compound  space group  case  theory  remark  result
Li2Pt3SN8  R-3m  -  PET-MAD-S 1.6 (machine-learned potential)  -  volume 11 Å3/atom
trigonal TiZrS4  P-3m1  -  hybrid DFT (HSE06)  -  calculated widest DOS gap near the Fermi level EF 1.037 eV; calculated electronic gap between occupied and empty levels 1.037 eV
(110) β-Lu2Si2O7 surface  -  10.6 Å film  hybrid DFT (HSE06)  -  electron affinity χ 2.1 eV
(010) orthorhombic AlTa surface  Cmmm  10.5 Å film  DFT (LDA)  -  DOS within ~0.2 eV of EF 0.609 states/eV per atom
monoclinic GeSi3C3Sn  Cm  P atom occupying a Si lattice site (next to 4 C), 16.7% P  DFT-PBEsol  -  unit-cell edge length a 12.60 Å; lattice constant b 3.416 Å; cell parameter along the c axis 6.007 Å; average of the 4 shortest interatomic distances from the doping site 2.172 Å; ΔV_atom/V_atom 1.571 %
hexagonal Pd6AlBBi  P-6  neutral vacancy on the Pd sublattice (8-fold site), 27-atom cell  DFT (r2SCAN)  -  DOS within ~0.4 eV of EF 0.337 states/eV per atom
wurtzite SnC  -  neutral vacancy on the C sublattice, 36-atom cell  DFT-PBEsol  -  mean outward relaxation of the nearest neighbours around the defect -0.078 Å; largest displacement magnitude among host-lattice atoms 0.079 Å
monoclinic Sn3SiO8  C2  -  DFT-PBE  -  theoretical density 3.978 g/cm³; avg. NN distance rNN 1.834 Å; unit-cell edge length a 7.247 Å; lattice constant b 7.245 Å; cell parameter along the c axis 8.145 Å; angle β between the conventional lattice vectors a and c 90.51 °
AgAu3  Pm-3m  -  DFT-PBEsol  -  DOS within ~0.4 eV of EF 0.271 states/eV per atom; mixing energy relative to Ag and Au in the Fm-3m structure -47.04 meV/atom
tetragonal InTl3S4  I422  -  DFT (r2SCAN)  -  me* 0.29 m_0
Al4PSb3  Cm  -  PET-MAD-S 1.6 (machine-learned potential)  -  formation energy per atom -0.3 eV/atom
tetragonal Pb4Ru4O13  I-4m2  neutral vacancy on the Pb sublattice, 42-atom cell, from the pure elements  DFT-PBEsol  -  defect formation energy 2.0 eV
bcc Mo  -  substitutional W atom, 3.12% W  DFT-PBEsol  doubtful  DOS within ~0.4 eV of EF 0.676 states/eV per atom
Ba2ZrNbO6  P4/mmm  -  PW91  -  DOS within ~0.4 eV of EF 0.196 states/eV per atom
(100) monoclinic Ni2GeSi surface  P21  9.2 Å film  DFT (LDA)  -  E_vac − EF 4.7 eV
(010) monoclinic SiGe surface  Cm  5.9 Å film, hydrogen-capped  DFT-PBEsol  -  centre-to-centre vertical distance between the film's highest and lowest atoms other than hydrogen 3.920 Å; shortest distance between non-H atoms 2.343 Å